First-principles data

a-InGaZnO₄ (cooling rate 270 K/ps), In atom (bonded to 5 O at 2.03 to 2.20 Å) (the higher in coupling of 2 such), quenched sample no. 3, free of defects | r2SCAN (remark: such values missed their lab check, which had only other elements; a learned potential made the glass) | ¹¹⁵In nuclear quadrupole coupling constant (C_Q): 218 MHz | asymmetry ηQ of the quadrupole coupling tensor: 0.44